First-principles data

With DFT-HSE06, we obtain for rhombohedral Pt₃Cu₂ [#166] (under 12 GPa pressure) a volume of 13.3 Å³/atom.
Calculations on chalcopyrite CdGeAs₂ with HISS yield a volume of 24.8 Å³/atom.